Calculated properties

r2SCAN+D4 gives AlAsGaP (Cm, monoclinic) a ΔHf of -0.58 eV/atom.
SevenNet-l3i5 (machine-learned potential) predicts that the (11-20) surface of In4GaPAs4 (R3m) (8.4 Å film) has a γ_surf of 0.45 J/m².
MACE-MPA-0 (machine-learned potential) predicts that the (11-20) facet of CoNiPd (P3m1, trigonal) (3.9 Å film) has a γ_surf of 1.85 J/m².
AM05 gives P on the O site in rock-salt strontium oxide (1 in 16) a total spin moment ms of the cell of 0.999 Bohr magnetons and a maximum site-projected spin moment of 0.297 Bohr magnetons.
DFT-LDA gives GeNi2Si (Pmc2_1, orthorhombic) a volume of 12.2 Å3/atom.
revPBE+D3(BJ) predicts that a two-dimensional (2D) nanosheet of indium monosulfide has an ionisation energy of 6.29 eV.
DFT-LDA gives GeSb2Se4 (R3m, rhombohedral) (remark: doubtful: the gap is so narrow that the bands may be inverted) an electron effective mass of 0.16 m_e.
LDA (VWN) gives the (111) facet of face-centered cubic gold (7.1 Å film) a density of states within about 0.2 eV of the Fermi energy of 0.322 states/eV per atom.